Simulation summary

barium strontium platinum boride (Ba2SrPt7B2) (R-3m) by r2SCAN -> hyperbolic window width 0.00 eV, average imaginary part of the interband relative permittivity (800–2500 nm) 39
strontium rhodium iridium nitride (Sr2RhIrN2) (Pmmm) by r2SCAN -> hyperbolic window width 0.47 eV, average imaginary part of the interband relative permittivity (800–2500 nm) 11
Sc3O2Se2 (C2/m) by r2SCAN -> hyperbolic window width 0.34 eV, average imaginary part of the interband relative permittivity (800–2500 nm) 5.8
HfTiP2 (P63mc) by r2SCAN -> hyperbolic window width 0.00 eV, average imaginary part of the interband relative permittivity (800–2500 nm) 36
La3ZrN4 (Cmmm) by r2SCAN -> hyperbolic window width 0.00 eV, average imaginary part of the interband relative permittivity (800–2500 nm) 1.5
Mg8Pd2Ag intermetallic (C2/m) by r2SCAN -> hyperbolic window width 0.00 eV, average imaginary part of the interband relative permittivity (800–2500 nm) 27
CaIn2Bi2 intermetallic (Cmcm) by r2SCAN+rVV10 -> hyperbolic window width 0.00 eV, average imaginary part of the interband relative permittivity (800–2500 nm) 52
Au2AgSn (Pmmn) by r2SCAN -> hyperbolic window width 0.00 eV, average imaginary part of the interband relative permittivity (800–2500 nm) 43